First-principles data

Task: estimate the DFT-r2SCAN result for SnV deposited on ZrO2 (remark: a learned potential made the glass; this method failed a lab check: effective work function on HfO₂).
Answer: eWF 4.20 eV

Task: estimate the DFT-HSE06 result for BeSe4Zn3 (space group P-43m, No. 215).
Answer: HSE06 minimum same-k energy spacing from the lowest conduction band to the next near the conduction band minimum (up to 5 eV) 0.73 eV

Task: estimate the r²SCAN+rVV10 with HSE06 band edges result for I4/mmm Sr2ZnN2(001) on Cmcm MgTi2O5(001).
Answer: VBM of Sr2ZnN2 relative to MgTi2O5 3.23 eV and CBM of Sr2ZnN2 relative to MgTi2O5 0.396 eV

Task: estimate the r²SCAN+rVV10 with HSE06 band edges result for the AlGaN2 (010) [wurtzite (10-10)]/NiWO4 (010) heterojunction.
Answer: VBM of AlGaN2 relative to NiWO4 1.29 eV and CBM of AlGaN2 relative to NiWO4 1.79 eV